Computed values

Q: What does DFT (PBEsol) give for monoclinic K4(CO3)(O2) (space group P2_1, no. 4)?
A: The theoretical density is 2.45 g/cm^3.

Task: estimate the DFT (PBE) result for tetragonal Zr4SiSb2 (space group I4/mcm, no. 140).
Answer: theoretical density 6.71 g/cm^3, energy above the convex hull of competing phases 67 meV atom⁻¹, cohesive energy (E_coh) 5.71 eV per atom and D(EF) 0.91 per eV per atom

Q: What does r2SCAN+rVV10 give for orthorhombic K2Tl4Cu3Cl10 (space group Pmm2, no. 25)?
A: The theoretical density is 5.10 g/cm^3, the energy above the convex hull of competing phases is 27 meV atom⁻¹, the cohesive energy (E_coh) is 3.17 eV per atom and the D(EF) is 0.24 per eV per atom.

Task: estimate the DFT (r2SCAN) result for tetragonal Fe2WTe4 (space group I-42m, no. 121).
Answer: theoretical density 6.32 g/cm^3, energy above the convex hull of competing phases 77 meV atom⁻¹ and cohesive energy (E_coh) 3.82 eV per atom

Q: What does DFT (r2SCAN) give for hexagonal Sc2VGaC2 (space group P-6m2, no. 187)?
A: The theoretical density is 4.68 g/cm^3, the energy above the convex hull of competing phases is 116 meV atom⁻¹, the cohesive energy (E_coh) is 5.70 eV per atom and the D(EF) is 0.71 per eV per atom.

Q: What does r2SCAN+D4 give for monoclinic Si2F7 (space group C2/m, no. 12)?
A: The theoretical density is 2.34 g/cm^3 and the energy above the convex hull of competing phases is 35 meV atom⁻¹.

Task: estimate the DFT (PBE) result for rosiaite-type CaSb2O6.
Answer: theoretical density 5.03 g/cm^3, energy above the convex hull of competing phases -102 meV atom⁻¹ and cohesive energy (E_coh) 4.74 eV per atom

Q: What does DFT (r2SCAN) give for stibivanite (VSb2O5) (space group C2/c)?
A: The theoretical density is 5.14 g/cm^3, the energy above the convex hull of competing phases is -3 meV atom⁻¹ and the cohesive energy (E_coh) is 4.87 eV per atom.
Measurements on it find a density of 5.26 g/cm³ (stibivanite-2M, calculated from X-ray cell).

Task: estimate the DFT (r2SCAN) result for W3GeSi5 (space group I4mm).
Answer: theoretical density 10.31 g/cm^3, energy above the convex hull of competing phases 33 meV atom⁻¹, cohesive energy (E_coh) 5.91 eV per atom and D(EF) 0.07 per eV per atom

Task: estimate the DFT (r2SCAN) result for orthorhombic Zn2B2O5 (space group Imm2, no. 44).
Answer: theoretical density 4.17 g/cm^3, energy above the convex hull of competing phases 92 meV atom⁻¹ and cohesive energy (E_coh) 5.40 eV per atom

Q: What does DFT (r2SCAN) give for UIr2Si2 (space group I4/mmm)?
A: The theoretical density is 13.64 g/cm^3, the energy above the convex hull of competing phases is -99 meV atom⁻¹, the cohesive energy (E_coh) is 6.79 eV per atom and the D(EF) is 0.38 per eV per atom.

Q: What does r2SCAN+rVV10 give for tetragonal CsOH·2H2O (space group I4mm, no. 107)?
A: The theoretical density is 3.21 g/cm^3, the energy above the convex hull of competing phases is 17 meV atom⁻¹ and the cohesive energy (E_coh) is 3.58 eV per atom.

Q: What does r2SCAN+rVV10 give for monoclinic CsTlY2Te4 (space group P2/m, no. 10)?
A: The theoretical density is 5.80 g/cm^3, the energy above the convex hull of competing phases is 16 meV atom⁻¹ and the cohesive energy (E_coh) is 4.17 eV per atom.

Task: estimate the DFT (r2SCAN) result for rhombohedral CrS (space group R3m, no. 160).
Answer: theoretical density 4.13 g/cm^3, energy above the convex hull of competing phases 60 meV atom⁻¹, cohesive energy (E_coh) 4.06 eV per atom and D(EF) 0.28 per eV per atom
Experiment gives CrS (monoclinic, C2/c) a density of 4.14 g/cm³. Experiment gives CrS (phase not stated) a cohesive energy of 824 kJ/mol (heats of formation).

Task: estimate the r2SCAN+U result for tetragonal CsCoF5 (space group P4/m, no. 83).
Answer: theoretical density 3.97 g/cm^3 and energy above the convex hull of competing phases 62 meV atom⁻¹

Q: What does r2SCAN+U give for tetragonal FeO2 (space group I-4, no. 82)?
A: The theoretical density is 2.85 g/cm^3, the energy above the convex hull of competing phases is 482 meV atom⁻¹ and the D(EF) is 0.41 per eV per atom.